First-principles data

When LaAs2 (P2_1/c, No. 14) is calculated with r²SCAN+rVV10, the bulk over shear modulus is 1.63, the longitudinal sound speed is 4.41 km/s, the transverse sound speed is 2.56 km/s, the mean sound speed is 2.84 km/s, the Debye temperature is 289 K and the minimum lattice thermal conductivity is 0.62 W/(m K).

When AgSb (Cmcm, No. 63) is calculated with r²SCAN+rVV10 (remark: metallic, and in good metals electrons carry most of the heat), the bulk over shear modulus is 3.44, the longitudinal sound speed is 3.44 km/s, the transverse sound speed is 1.58 km/s, the mean sound speed is 1.78 km/s, the Debye temperature is 188 K and the minimum lattice thermal conductivity is 0.46 W/(m K).